Calculations on Ti2HfCN2 (P3m1) (+2% biaxial strain in the (0001) plane, other dimensions held) with DFT (PBE) yield a density of states within about 0.2 eV of the Fermi level of 0.381 states/eV per atom, an energy relative to the unstrained cell of 14.80 meV/atom and a mean in-plane stress, positive in tension of 11.31 GPa.
Calculations on GdO₂Y (R3m) ((0001)-plane biaxial strain: +2%) with r2SCAN+rVV10 (remark: doubtful) yield a density of states within about 0.2 eV of the Fermi level of 0.876 states/eV per atom and a spin polarisation near the Fermi level of 0.12 %.
Calculations on CsCl-type RhZr with DFT (PBEsol) yield a density of states within about 0.2 eV of the Fermi level of 0.934 states/eV per atom and a mean Fermi velocity of 5.584 10⁵ m/s.
With DFT (PBE), we obtain for C₂HfW (P4/mmm) a density of states within about 0.2 eV of the Fermi level of 0.360 states/eV per atom, a mean Fermi velocity of 7.581 10⁵ m/s, a shear modulus (Hill average) of 198.9 GPa, a Young's modulus (Hill average) of 487.9 GPa, an elastic constant C11 of 531.2 GPa and an elastic constant C12 of 236.7 GPa.